Simulation summary

compound, space group, case, functional, remark, result
Rb₃KZn₂Sn₂, Pm, "strontium dopant on a rubidium site (Sr_{Rb}) (site 3 of 3), 1/12 substitution", HSE06 hybrid DFT, doubtful: it includes the strain energy of another functional's geometry, substitution energy 0.1 eV
CaPdAlSi₂, I4̄m2, "neutral palladium monovacancy (V_{Pd}), 45 atoms per supercell", DFT (PBEsol), -, density of states within about 0.4 eV of the Fermi level 0.222 states/eV per atom
TaRu₆Al₅, C2/m, "nickel dopant on a ruthenium site (Ni_{Ru}) (next to 7 Al, 6 Ru and 1 Ta), 1/18 substitution", HSEsol, -, density of states within about 0.4 eV of the Fermi level 0.394 states/eV per atom
Ba₂VO₄, I4/mmm, "(001) surface, 13.3-Å-thick slab", r2SCAN meta-GGA, -, net moment 0.1 μB/atom
Li₂AgAsS₄, I4̄2m, "(100) surface, 5.5-Å-thick slab", DFT (PBEsol), -, calculated band gap 1.9 eV
Ca₄Ag₃Bi₈, P4̄m2, "neutral calcium monovacancy (V_{Ca}) (11-fold site), relative to the pure elements, supercell of 30 atoms", PET-OMAD-S (machine-learned potential), -, defect formation energy 2.6 eV
Ag3In, P63/mmc, "Sn substituting for In, 1 in 6", HSE06 hybrid DFT, -, density of states within about 0.4 eV of the Fermi level 0.275 states/eV per atom
Cu₂TlAlSe₄, I4̄2m, -, HSE06 hybrid DFT, -, calculated widest gap near the Fermi level 0.532 eV; calculated gap between filled and empty levels 0.406 eV